Calculated properties

Calculations on a Li_Mg center in ordered Mg0.2Cd0.8Te (space group I-4m2, tetragonal) (growth conditions giving the lowest defect formation energy) with r2SCAN+rVV10 with HSE06 band edges yield a formation energy with Fermi level in mid gap of 0.22 eV.

Calculations on a F_Se center in Sb2Se3 (space group C2/m, monoclinic) (Wyckoff 4i, x = 0.12, y = 0, z = 0.96, growth conditions giving the defect its lowest formation energy) with r2SCAN+rVV10 with HSE06 band edges yield a formation energy with Fermi level in mid gap of 0.75 eV.

With r2SCAN with HSE06 band edges, we obtain for Ca vacancy in Ca3Al2P4 (space group C2/c) (site 8f at 0.12 0.37 0.97, in the growth that favours it most) a formation energy with Fermi level in mid gap of 1.00 eV.

With r2SCAN with HSE06 band edges, we obtain for a Mg_Ag center in Ag2MgGeS4 (space group I-4, tetragonal) (2a position (0, 0, 0), optimal growth conditions for forming this defect) (remark: further charges may be stable) a formation energy with Fermi level in mid gap of 0.47 eV.